DFT results

We ran r2SCAN on IrSi2 (space group Fm-3m) and found that its theoretical band gap is 0.00 eV.

We ran r2SCAN on barium copper nitride (BaCuN) (space group C2/c) and found that its net moment is 0.00 μB/atom.